{"compound": "Zr4NbZn5", "space_group": "P4/mmm", "system": "(110) surface, 4.8 Å film", "method": "GGA-PBEsol", "E_surf [J/m²]": 1.8}